Simulation summary

Within a fit to the RPA's screening (on r2SCAN's bands), ordered CdTe0.25Se0.75 (space group I-42m) is found to have an inverse screening length of 1.16 Å⁻¹. Mg3ZnS4 (space group P-43m) was studied in a fit to the RPA's screening (on r2SCAN's bands), where its inverse screening length equals 1.21 Å⁻¹. Within a fit to the RPA's screening (on r2SCAN's bands), Zn2BeO3 (space group Imm2) is found to have an inverse screening length of 1.46 Å⁻¹. Within a fit to the RPA's screening (on r2SCAN's bands), rutile SnO2 (space group P42/mnm) is found to have an inverse screening length of 1.44 Å⁻¹. Within a fit to the RPA's screening (on r2SCAN's bands), CdAg2GeTe4 (space group I-4) is found to have an inverse screening length of 1.14 Å⁻¹. luzonite-type InGa3P4 (space group P-43m) was studied in a fit to the RPA's screening (on r2SCAN's bands), where its inverse screening length equals 1.22 Å⁻¹. Within a fit to the RPA's screening (on r2SCAN's bands), AlGaAg2Se4 (space group I-4) is found to have an inverse screening length of 1.21 Å⁻¹. InNaO2 (space group R-3m) was studied in a fit to the RPA's screening (on r2SCAN's bands), where its inverse screening length equals 1.38 Å⁻¹.